First-principles data

With r2SCAN+rVV10 shifted to the HSE06 gap, we obtain for Cs2LaO4Tl (No. 82) a refractive index in the long-wavelength limit of 1.90, an optical permittivity ε_opt of 3.60, a refractive index at 589 nm of 1.95, a long-wavelength Δn of 0.087, a Δn(589 nm) of 0.094 and an Abbe number of 22.

With r2SCAN, we obtain for AuCa2GeSi2 (No. 69) a L* (CIELAB colour) of 72, a CIE a* of -1, a CIELAB yellow-blue coordinate b* of -3 and a chroma C* of 4.

With r2SCAN, we obtain for YMg5 (P4/mmm) a G-modulus of 26.3 GPa, a modulus of elasticity of 64.8 GPa, a ν of 0.23, a density of 2.41 g/cm³, a modulus of hydrostatic compression of 40.6 GPa and a universal anisotropy factor A_U of 2.5.

With r2SCAN+rVV10, we obtain for RhSr3 (No. 63) a principal component of the electric field gradient at the rhodium site of -1.85 ×10²¹ V/m² and a rhodium electric field gradient (EFG) asymmetry parameter of 0.46.

With r2SCAN, we obtain for Sc2FeRhGa4 (Amm2) a Ga 4s PDOS per atom integrated over occupied states of 1.1, an occupied Ga 4s band center relative to the Fermi level of -6.90 eV, a Ga 4p PDOS per atom integrated over occupied states of 2.4 and an occupied Ga 4p band center relative to the Fermi level of -3.15 eV.

With r2SCAN+rVV10 shifted to the HSE06 gap, we obtain for Fr2SeO3 (P-3m1) a refractive index in the long-wavelength limit of 1.74, an optical permittivity ε_opt of 3.03, a refractive index at 589 nm of 1.77, a long-wavelength Δn of 0.064, a Δn(589 nm) of 0.068 and an Abbe number of 41.

Calculations on La3Fe2P2N3 (I4/mmm) with r2SCAN yield a logarithmic volume derivative of the magnetic moment of 3.13 and a modulus of hydrostatic compression of 157 GPa.

Calculations on Cs3Nb2Cl9 (P63/mmc) with r2SCAN+rVV10 yield an in-plane electron effective mass m*_ab of 44 mₑ and an effective electron mass in the c direction of 20 mₑ.